Calculated properties

1. ordered Hf₀.₅Zr₀.₅O₂ (Pc), pair made of an Al atom occupying a Zr lattice site and a W atom occupying a Hf lattice site (Al_{Zr}–W_{Hf}), polar orthorhombic phase, Hf and Zr in alternate (001) planes, charge -1, spin 1, about C1 symmetry, nucleus: O with 1 W at 2.03 Å, 1 Hf at 2.12 Å and 1 Zr at 2.16 Å, 2.03 Å from the atom with the most spin: HSE oxygen-17 hyperfine interaction tensor eigenvalue closest to zero 0.87 MHz, ¹⁷O HFC principal value Aii (second largest in magnitude) -1.50 MHz, largest-magnitude principal value of the ¹⁷O hyperfine tensor 6.94 MHz, core-polarization contribution to the ¹⁷O isotropic hyperfine coupling constant 1.93 MHz
2. MgO (Fm-3m), Fe migration by the interstitial mechanism, path: the lowest for long-range travel, charge 0: GGA-PBEsol (remark: a rival form or path lies close; not checked against measurements) migration volume (positive if pressure raises the barrier) -1.4 Å^3
3. reaction CH3OH* → CH3* + OH* on Ru(0001) precovered with 3.1 Me-amd per nm², 1.59 nm² cell, Me-amd: N,N'-dimethylacetamidinate: optB88-vdW//rev-vdW-DF2 (remark: the same calculation in rev-vdW-DF2 missed its lab check on clean surfaces' barriers; the barrier may be too low, as DFT didn't follow the whole path) reaction barrier measured from the adsorbed reactant 1.46 eV, transition-state energy relative to the separately adsorbed products 2.02 eV, ETS relative to the gas-phase reactant 1.08 eV
4. α-Al2O3 (R-3c), C on O's site next to C on O's site, charge +1, spin 1/2, about C1 symmetry, nucleus: Al with 5 O at 1.83 to 2.06 Å and 1 C at 2.09 Å, 2.09 Å from the atom with the most spin: DD-PBE0 on HSE06 geometries (remark: the isotropic part lacks core polarization) isotropic component of the aluminum-27 hyperfine interaction 134 MHz, ²⁷Al anisotropic hyperfine constant b (A∥ = a + 2b) 11.0 MHz
5. zircon-type ZrSiO₄, pair made of an Al atom occupying a Si lattice site and an O vacancy (Al_{Si}–V_{O}), charge +2, spin 1/2, about C1 symmetry, nucleus: Zr with 8 O at 2.11 to 2.31 Å, 2.18 Å from the atom with the most spin: HSE (remark: the isotropic part is numerically unsure by about 3 MHz; the isotropic part lacks core polarization) ⁹¹Zr principal hyperfine coupling constant of smallest magnitude 9.70 MHz, ⁹¹Zr hyperfine interaction tensor eigenvalue of second-largest magnitude 11.5 MHz, A(⁹¹Zr) principal value (largest in magnitude) 12.9 MHz
6. reaction Ru(Me-amd)2(CO)2* → Ru(CH3NC(CH3)NCH2)(Me-amd)(CO)2* + H* on Al-terminated RuAl(100) precovered with 1.9 Me-amd per nm², 1.61 nm² cell, Me-amd: N,N'-dimethylacetamidinate: harmonic transition-state theory on optB88-vdW//rev-vdW-DF2 (remark: the same calculation in rev-vdW-DF2 missed its lab check on clean surfaces' barriers; any barrier to entering the layer is left out; may be too fast, as any rise to the separated fragments isn't counted) log10 of the reactive sticking probability at 300 °C, assuming no blocking by the layer -0.2
7. monoclinic hafnia, pair made of a F atom occupying an O lattice site and a S atom occupying an O lattice site (F_{O}–S_{O}), charge 0, spin 1/2, on the O site with 3 Hf at a mean 2.08 Å and the O site with 3 Hf at a mean 2.08 Å, about C1 symmetry, nucleus: O with 4 Hf at 2.12 to 2.28 Å, 2.14 Å from the atom with the most spin: r2SCAN on HSE06 geometries (remark: this charge is never the stable one; in a test radical the isotropic part was over 25% off the all-electron value) ¹⁷O isotropic hyperfine coupling constant -4.91 MHz, electron–nuclear dipolar coupling constant T for ¹⁷O (A∥ = A_iso + 2T) -6.64 MHz
8. wurtzite aluminum nitride, pair made of a Ge atom occupying an Al lattice site and a Zr atom occupying an Al lattice site (Ge_{Al}–Zr_{Al}), charge +1, spin 1/2, about Cs symmetry, nucleus: Al with 4 N at 1.87 to 1.93 Å, 3.0 Å from the atom with the most spin: DD-PBE0 on HSE06 geometries (remark: this charge is never the stable one) ²⁷Al quadrupolar coupling constant -3.54 MHz, local spin population from Voronoi analysis 0.010 electrons
9. aqueous [Hf(C2H4NO2)(OH)2(H2O)3]⁺, pentagonal bipyramidal, singlet, ligand bound by 1 amine N and 1 carboxyl O; ligand, in any protonation state: glycinate: ωB97M-V/SMD//B3LYP-D4 with 12 explicit outer waters total IAO charge on the outer water molecules 0.22 e
10. silicon (Fd3̄m), Mo dopant on the Si lattice site at the Shockley partial with 90° between its line and Burgers vector, Burgers vector 1/6⟨112⟩, line along ⟨110⟩, glide plane (111), core structure: glide set, with the single-period reconstruction, one defect per 15.4 Å of line: r²SCAN (remark: this method missed its lab check) segregation energy to the dislocation with EF at VBM + 0.08 eV, sign chosen so that positive means attraction 1.06 eV, segregation energy to the dislocation with EF at VBM + 0.59 eV, sign chosen so that positive means attraction 1.27 eV
11. KTO (Pm3̄m), cubic perovskite lattice, sheared along [11̄0] on the (110) plane, other strains unconstrained: r²SCAN (remark: past the first instability in r2SCAN) Ta-O bond length (most elongated bond of this type) under a shear strain of 1.4% 2.010 Å, Ta-O bond length (most elongated bond of this type) under a shear strain of 3.5% 2.032 Å, Ta-O bond length (most elongated bond of this type) under a shear strain of 7% 2.074 Å, Ta-O bond length (most elongated bond of this type) under a shear strain of 10.5% 2.119 Å, Ta-O bond length (most elongated bond of this type) under a shear strain of 14% 2.168 Å, Ta-O bond length (most elongated bond of this type) under a shear strain of 17.5% 2.220 Å
12. amorphous oxide of Ga and Zn in the atomic ratio 5:1, Ga atom (bonded to 4 O at 1.80 to 1.92 Å), sample 5, generated by quenching, no defect introduced: HSE06 on r2SCAN geometries (remark: such values missed their lab check; a learned potential made the glass) C_Q(⁷¹Ga) 19.1 MHz
13. surface reaction CH₂CH* → CH₂C* + H* on aluminum-terminated D023-ZrAl₃(110): RPBE//rev-vdW-DF2 (remark: not checked against measurements) reaction energy at infinite separation of the adsorbed species 0.33 eV
14. gaseous GaH(NH3), name: amminehydridogallium: G0W0@ωB97X-D3(BJ)//ωB97X-D3(BJ) (remark: not checked against measurements) binding energy of occupied level 2, counted from the highest, with levels of like energy grouped 11.0 eV, binding energy of occupied level 3, counted from the highest, with levels of like energy grouped 13.8 eV, binding energy of occupied level 4, counted from the highest, with levels of like energy grouped 17.7 eV, binding energy of occupied level 5, counted from the highest, with levels of like energy grouped 25.0 eV, binding energy of occupied level 6, counted from the highest, with levels of like energy grouped 28.8 eV
15. O at an interstitial site in amorphous In-Zn oxide (In:Zn = 1:2 at. ratio), averaged across sites: DD-PBE0 + transition-state theory with r2SCAN prefactors (remark: a learned potential made the glass; not checked against measurements; it may sooner change its charge at most sites; a lower hop is often missed) log10 of the lowest-barrier hop rate per second, charge 0, O-O bond passing to another pair of O, at 100 °C -6.4, log10 of the lowest-barrier hop rate per second, charge 0, O-O bond passing to another pair of O, at 250 °C -0.7, log10 of the lowest-barrier hop rate per second, charge 0, O-O bond passing to another pair of O, at 400 °C 2.5
16. polar Pca2₁ phase of ZrO₂ with 3.12 cat.% La and 3.12 cat.% V, 0 GPa, one Zr₃₀LaVO₆₄ quasirandom supercell, spatially uniform +P to −P switching, cross-plane oxygen motion through Pbcm: DFT-LDA (remark: the same calculation in r2SCAN+rVV10 missed its lab check; real films switch at far lower fields) ideal coercive field from the steepest point of the switching energy profile, forward 13.1 MV/cm, intrinsic coercive field for backward switching, from the steepest slope of the energy path 11.7 MV/cm
17. thermal atomic layer deposition of MoSi₂ on the Si-terminated (101̄1) surface of hexagonal MoSi₂ using MoOCl₄ followed by SiH₂I₂, doses: 10 Pa for 2 s then 100 Pa for 10 s, with 5 s purges: a mean-field microkinetic model on optB88-vdW//rev-vdW-DF2 (worse than guessing on published processes) (remark: this model missed its lab check; some by-products' volatility is assumed; saturation is unsure, as dense layers rebuild the surface; no growth of MoSi2, with solid MoCl2 favoured; that may be false, as this functional puts deposition too far uphill; not yet steady) net Mo loading per cycle at T = 100 °C 0.00 atoms/nm², net Si loading per cycle at T = 100 °C -0.0063 atoms/nm²
18. hydroxylated monoclinic ZrO₂ (1̄11) facet with 4.5 μ-OH groups per nm², surface O atom (bonded to H and Zr, and to Si of the adsorbate; 0.6 Å above the adsorbate-free surface's top heavy atom) beside intact adsorbed SiH4, surface coverage 0.75 nm⁻²: r2SCAN ΔSCF on r2SCAN+rVV10 geometries (remark: its lab check passed, but had no case like this; a bond of the surface opens) binding energy Eb of the oxygen 1s level with respect to the vacuum level of the surface without adsorbates (calibrated to one measured line) 536.87 eV, XPS chemical shift of O 1s from the substrate component 2.21 eV, initial-state contribution to the substrate-referenced oxygen 1s binding-energy shift 0.86 eV, relaxation contribution to the O 1s chemical shift with respect to the substrate peak 1.35 eV
19. the reaction Al(CH3CH(CH2)CH3)3Cl* → Al(CH3CH(CH2)CH3)2Cl* + CH3CH(CH2)CH3* on Al-terminated Ni2Al3(10-11): RPBE//rev-vdW-DF2 (remark: this method puts whole depositions too far uphill) reaction energy at infinite separation of the adsorbed species -0.64 eV
20. O vacancy with added H and F near the interface of monoclinic HfO2(001) on amorphous SiO2, distance to interface 1 = 0.2 Å, in m-HfO₂: r²SCAN (remark: one site in one model; shallow levels aren't counted; includes a wider rearrangement of the stack) lowest-energy charge state with the Fermi level at the valence-band maximum of monoclinic HfO₂ 2 e, stable charge with the Fermi level at the CBM of monoclinic HfO₂ -2 e
21. GaMe3 adsorbed on fluorinated anatase TiO2(001), with 4.7 terminal F per nm², associative (non-dissociative) adsorption at 0.78 nm⁻²: HSE06-D3//r2SCAN+rVV10 (remark: not checked against measurements; the real surface's reconstruction is left out) adsorption energy (negative if bound) -0.82 eV
22. wurtzite gallium(III) nitride, pair made of a Mn atom occupying a Ga lattice site and a Ga vacancy (Mn_{Ga}–V_{Ga}), charge -3, spin 2, about Cs symmetry, nucleus: Ga with 4 N at 1.93 to 1.96 Å, 3.27 Å from the atom with the most spin, mean of 2 alike: HSE (remark: may be spin-contaminated) ⁶⁹Ga quadrupole coupling constant -7.64 MHz, nuclear quadrupole coupling asymmetry η 0.30, local spin population from Voronoi analysis 0.006 electrons, net s-electron spin within the atom's projector augmented-wave sphere 0.002 electrons, Np↑ − Np↓ in the atom's PAW sphere 0.003 electrons, atomic d spin population ρd (PAW sphere) 0.001 electrons
23. antiparallel bilayer of CdI2-type ZnBr2 on PtSe2 in AbC CbA stacking, stacking listed bottom to top, anions in uppercase, layers strained to a common in-plane lattice constant: optB86b-vdW (remark: not checked against measurements) potential step ΔV (upper minus lower vacuum) 108.5 mV
24. copper dialuminide (I4/mcm), chlorine atoms randomly occupying aluminum lattice sites, 9% of Al sites, equivalent to 6.2 per 100 total lattice sites: GGA-PBEsol (remark: the lattice partly rebuilt itself on relaxing) minimum interatomic distance r_min for Cl-Cl pairs 2.88 Å, minimum Cl–Cu nearest-neighbor distance 2.27 Å, minimum Cl–Al nearest-neighbor distance 2.23 Å, minimum interatomic distance r_min for Cu-Cu pairs 2.38 Å, minimum Cu–Al nearest-neighbor distance 2.37 Å, minimum interatomic distance r_min for Al-Al pairs 2.56 Å
25. amorphous phase of In-Ga-Zn-O with 3:2:1 cation stoichiometry, O atom (bonded to 3 In and 1 Ga; 2.72 Å from the defect) at an O vacancy holding two H (charge +2; as one H on metal and a hydroxyl; the missing O was bonded to 2 In and 1 Ga; nearest metals In at 2.0 Å, In at 2.1 Å, Ga at 2.8 Å, Ga at 3.0 Å and Ga at 3.4 Å): r²SCAN (remark: not checked against measurements; a learned potential made the glass; without the cell's charged background, about 0.2 eV higher per unit of positive charge; with the core hole its sign may differ) initial-state oxygen 1s core-electron binding energy minus its mean value in the film without defects -0.16 eV, O 1s BE shift (initial state only, same atom, defective minus pristine) 0.08 eV
26. Zn₂SiO₄ glass, reaction Zn-O + HF → Zn-F + H-O of one molecule with one Zn-O bond, after reaction at a representative 1.95 Å Zn–O bond, attacked Zn with 4 O neighbours, leaving O with 1 Si and 2 Zn at 109°, 135° to the bond: r2SCAN+rVV10 (remark: a learned potential made the glass; other bonds change too; the attacked bond doesn't fully break) Bader charge on the attacked Zn atom 1.41 e, atoms-in-molecules (AIM) net charge of the leaving oxygen -1.44 e, q_Bader(F of the molecule) -0.76 e, partial charge (Bader) on the transferred H 0.66 e
27. MgSiO₃ glass, reaction Mg-O + HCl → Mg-Cl + H-O of one molecule with one Mg-O bond, one site picked for a low TS, d(Mg–O) = 1.91 Å, CN(attacked Mg) = 5 O, CN(leaving O) = 1 Si + 2 Mg, angles to the bond at O = 88°, 170°: r2SCAN+rVV10 (remark: a learned potential made the glass; other bonds change too; the molecule falls apart with no barrier; the attacked bond doesn't fully break) zero-point energy correction to the reaction energy (relative to the free gas and the empty glass) 0.15 eV
28. clean (001)-oriented C54 TiSi₂ surface, C atom (in C5H5; bonded to H and 2 C, and to Ti of the surface; one of 5 alike) of reacted TiCp(NMe2)3 (split into C6H18N3Ti (on Si and Ti) and C5H5 (on Ti)), surface coverage 0.64 nm⁻²: r2SCAN+rVV10 (remark: the thin slab distorts; the surface is metastable, as it has a lower form; other products may be lower) r(C-H) 1.08 Å, shortest C–C bond 1.41 Å, longest C–C bond length 1.42 Å, C–Ti bond length to the surface 2.42 Å, height relative to the topmost heavy atom of the surface before adsorption 2.5 Å
29. iridium monosilicide (Pnma), Ni diffusing by the vacancy mechanism, Ir sublattice, paired with V_Ir, lattice parameters b < a < c: optB86b-vdW on r2SCAN geometries (remark: not checked against measurements) Eb(solute–vacancy), with Eb > 0 for attraction 0.01 eV
30. bare Ge(100), with buckled dimers (p(2×2)), N atom (in C8H24N4Ta; bonded to 2 C and Ta, and to Ge of the surface) of the adsorbed product of the step Ta(NMe2)5 → Ta(NMe2)4* + NMe2*, coverage 0.78 per nm²: r2SCAN ΔSCF on r2SCAN+rVV10 geometries (remark: not checked against measurements; the product may have lower forms) N 1s core-level shift vs. N bonded to 2 C and Ta in gas-phase Ta(NMe2)5, averaged over 5 such atoms 1.44 eV, initial-state N 1s binding energy shift vs. N bonded to 2 C and Ta in gas-phase Ta(NMe2)5, mean of 5 such atoms 3.36 eV, final-state component of the N 1s XPS shift relative to N with 2 C and Ta neighbors in gaseous pentakis(dimethylamido)tantalum, a mean over 5 such atoms -1.92 eV
31. β-Si3N4(0001) with 6.0 NH2 and 6.0 NH per nm², band of the N-H stretch of hydrogen-bonded NH2 bonded to Si (the higher in wavenumber of 2 such; one mode per cell) at the reacting site before the step N-Hf(NH2)(NMe2)2* + NH3 → N-Hf(NH2)2(NMe2)* + HNMe2 (earlier: Hf(NMe2)4 binds at N-H and loses NMe2 as HNMe2, then NH3 replaces the grafted group's NMe2 with NH2, releasing HNMe2), 1.5 nm² cell: GGA-PBEsol (remark: not checked against measurements) IR intensity per cell from the dynamic dipole normal to the surface 7.0 km/mol
32. monoclinic (P21/c) Hf0.25Zr0.75O2 with Ba on 3.12% of the cation sites and compensating vacancies on 1.56% of the O sites, stress-free, one quasi-random Zr24Hf7BaO63 cell: r2SCAN+rVV10 mean atomic charge of Ba from Bader analysis 1.54 e, mean atomic charge of Zr from Bader analysis 2.67 e, mean atomic charge of Hf from Bader analysis 2.72 e, mean atomic charge of O from Bader analysis -1.35 e